compound, space group, case, measured, functional, remark, result
Sc2Pd2Ge3, Cmcm, -, -, r²SCAN+rVV10, -, DOS near E_F (about ±0.4 eV) 0.438 states/eV per atom
cubic LiScRhSb, "F-43m, No. 216", -, -, HLE16, -, harmonic mean of the directional hole effective masses 0.377 m_e
orthorhombic HfRhP, "Pnma, No. 62", "+3% biaxial strain in the (001) plane, other dimensions held", -, DFT (r2SCAN), -, mean nearest-neighbor separation 2.530 angstrom; minimum first-shell distance around Rh 2.441 angstrom; longest Rh–neighbour distance in the first coordination sphere 3.111 angstrom
rhombohedral KBiTi2O6, "R3, No. 146", -, -, DFT (PBEsol), -, formation energy per atom -2.48 eV atom⁻¹
FePt2Ga, I4/mmm, -, -, vdW-DF-C09, -, magnetization M 0.82 Bohr magnetons per atom
orthorhombic Au9Li, "Pmmm, No. 47", -, -, DFT (r2SCAN), -, formation energy per atom -0.12 eV atom⁻¹
PdNi2, P-3m1, +1.5% biaxial strain in the (0001) plane, -, DFT (PBEsol), -, a 2.637 angstrom; c-axis length 6.091 angstrom; theoretical density 10.13 g/cm³; mean nearest-neighbor separation 2.475 angstrom; minimum first-shell distance around Ni 2.411 angstrom; longest Ni–neighbour distance in the first coordination sphere 2.637 angstrom
brookite (TiO2), -, -0.75% uniaxial strain along [100], "unstrained TiO2 (brookite, Pbca): band gap = 3.0 eV", hybrid DFT (HSE06), -, calculated band gap 3.82 eV
monoclinic C14H4S12, "P21, No. 4", -1.6% uniaxial strain along [100], -, GW (G0W0 from r²SCAN), -, calculated band gap 2.97 eV
MgHf3N4, I4/mmm, -, -, DFT (r2SCAN), doubtful, atomic volume 11.2 Å³ per atom
monoclinic HfZr2VN4, "Cm, No. 8", -, -, hybrid DFT (HSE06), -, calculated band gap 0.00 eV
rhombohedral KAgC2N2, "R-3m, No. 166", -, -, PET-MAD-S 1.6 (machine-learned potential), -, lowest optical-branch frequency at the BZ center (negative for an imaginary mode) 47.20 1/cm